First-principles data

Q: What does AM05 give for tetragonal YScAg (I4mm)?
A: The cell volume per atom is 24 Å3/atom.

Q: What does vdW-DF-C09 give for hexagonal Hf₃N (P6₃22) (remark: without LO-TO splitting)?
A: The highest-frequency Γ mode without LO–TO splitting is 523 cm-1.

Task: estimate the optB88-vdW result for wolframite InTaO₄ (P2/c) ([100]–[010] shear strain: +6.75%).
Answer: theoretical smallest valence-to-conduction band gap at the same k-point 3.868 eV

Task: estimate the SevenNet-l3i5 (machine-learned potential) result for orthorhombic W₃Mn (Cmmm) (remark: doubtful: it relaxed to a cell whose proportions differ from the given one's by over 8%).
Answer: softest optical mode frequency at q = 0 (negative if unstable) 72.57 cm-1

Task: estimate the PBEsol result for HfNiP (P-6m2).
Answer: formation energy -1.2 eV/atom

Q: What does PBEsol give for orthorhombic HfZr₃CN₂ (Imm2)?
A: The electrical resistivity at 300 K is 39 μΩ·cm.

Q: What does r2SCAN give for rhombohedral Hg₅S₄Se (R3m)?
A: The cell volume per atom is 27 Å3/atom.

Q: What does PBEsol give for tetragonal ScHfTaO₆ (P4₂nm) (+4.5% strain along [100], no Poisson relaxation)?
A: The static dielectric constant ε0 is 44.

Q: What does r2SCAN give for cubic CaAgRhH₆ (F-43m) (ε_[001] = -0.75%, uniaxial)?
A: The cell volume per atom is 10 Å3/atom.

Q: What does HSE06+D3 give for rhombohedral Li₂HfI₆ (R-3)?
A: The cell volume per atom is 35 Å3/atom.

Q: What does r2SCAN+rVV10 give for trigonal Sc₂O₂Te (P-3m1)?
A: The DOS near EF (about ±0.2 eV) is 0.063 states/eV per atom.

Q: What does r2SCAN+D3(BJ) give for rhombohedral TeSe₂ (R-3m) (ε_[1-100] = +1%, uniaxial) (remark: without LO-TO splitting)?
A: The highest-frequency Γ mode without LO–TO splitting is 219 cm-1.

Experimentally, KCN (Fm-3m) has a formation enthalpy of -26.9 kcal/mol, or -0.3888 eV/atom (298 K).
Q: What does LDA give for orthorhombic KCN (Pnma) (remark: doubtful: it includes the strain energy of another functional's geometry)?
A: The formation energy is -0.2 eV/atom.

Q: What does r2SCAN give for cubic NaLaAuSb (F-43m)?
A: The theoretical smallest valence-to-conduction band gap at the same k-point is 0.687 eV.

Q: What does vdW-DF-cx give for 3R-ScCuO₂?
A: The formation energy is -2.6 eV/atom.

Q: What does SevenNet-0 (machine-learned potential) give for tetragonal BaMgAlSn₂ (I-4m2)?
A: The B0 is 30 GPa.

Task: estimate the r2SCAN result for rhombohedral Sr₄Te₃ (R-3m) (under an applied pressure of 1 GPa).
Answer: softest optical mode frequency at q = 0 (negative if unstable) 40.00 cm-1

Task: estimate the r2SCAN result for tetragonal AlLa₂Y (P4mm).
Answer: D_calc 5.249 g cm⁻³, average distance from each atom to its closest neighbor 3.291 angstrom, cell parameter a 3.612 angstrom, unit-cell edge length c 9.549 angstrom and avg. NN distance at the Al site (12 neighbors) 3.342 angstrom

Task: estimate the PBEsol result for monoclinic Na₂TlInCl₄ (P2/m).
Answer: GH 9.83 GPa, Hill-averaged Young's modulus 25.86 GPa, Poisson's ratio νH in the Hill approximation 0.316, polycrystalline longitudinal elastic wave velocity vl 3.024 km s⁻¹ and transverse wave speed cT in a polycrystalline solid 1.570 km s⁻¹

Q: What does r2SCAN give for hexagonal HfGe₂ (P6₂22) (lattice parameters set to TaGe₂ values)?
A: The average distance from each atom to its closest neighbor is 2.658 angstrom and the avg. NN distance at the Hf site (10 neighbors) is 2.792 angstrom.

Q: What does r2SCAN give for tetragonal Sc₃Cu₂ (I4/mmm) (under an applied pressure of 4 GPa)?
A: The theoretical band gap is 0.0 eV.

Task: estimate the PET-MAD-S 1.6 (machine-learned potential) result for monoclinic CuSn₂As₃ (Cc).
Answer: cell volume per atom 26 Å3/atom

Task: estimate the PBEsol result for monoclinic Sc₄TiVNi₆ (C2/m).
Answer: DOS near EF (about ±0.4 eV) 0.871 states/eV per atom

Q: What does r2SCAN give for orthorhombic SrYAgSeTe₂ (Cmcm)?
A: The cell volume per atom is 29 Å3/atom.

Q: What does PBEsol give for monoclinic Cs₄AuCuAs₂ (C2/m) (ε_[100] = +0.75%, uniaxial)?
A: The cell volume per atom is 34 Å3/atom.

Q: What does HISS give for tetragonal Co₄Al₃Ge (P4/mmm) (remark: doubtful: the cells may be in different spin or electronic states, so their differences needn't come from the stated change)?
A: The magnetization M is 0.4 Bohr magnetons per atom.

Q: What does LDA give for hexagonal SnPtS₂Se₂ (P-6m2)?
A: The softest optical mode frequency at q = 0 (negative if unstable) is 29.02 cm-1.

Q: What does PET-OMat-S (machine-learned potential) give for orthorhombic Na₂InGaH₄ (Amm2) (remark: without LO-TO splitting)?
A: The highest-frequency Γ mode without LO–TO splitting is 1593 cm-1.

Q: What does LDA give for cubic BaCa₃Pd (Pm-3m) (remark: doubtful)?
A: The DOS near EF (about ±0.2 eV) is 0.860 states/eV per atom.

Q: What does r2SCAN give for VMo2N3 (R32)?
A: The cell volume per atom is 10 Å3/atom.

Q: What does r2SCAN+D3(BJ)-ATM give for RbLiTeO4 (I-4) (remark: doubtful)?
A: The hole effective mass (harmonic mean over directions) is 3.972 m_0.

Task: estimate the MACE-MPA-0 (machine-learned potential) result for TiRuAu2 (P4/mmm).
Answer: cell volume per atom 16 Å3/atom